Calculated properties

| compound | system | theory | remark | initial-state O 1s core-level binding energy shift relative to the O average in the defect-free film [eV] | defect-induced initial-state shift in the O 1s binding energy of the same atom [eV] |
|---|---|---|---|---|---|
| InGaZnO₄ in a low-density amorphous state at 4.75 g/cm³ | O atom (bonded to 2 Ga and 1 Zn; 3.44 Å from the defect) at interstitial H (charge -1; as H on metal; nearest metals In at 1.7 Å, Zn at 3.2 Å, Ga at 3.4 Å, Ga at 3.7 Å and Zn at 3.8 Å) | DFT-r2SCAN | not checked against measurements; a learned potential made the glass; usually not the lowest form at this charge; without the cell's charged background, about 0.2 eV higher per unit of positive charge; with the core hole its sign may differ | -0.03 | -0.21 |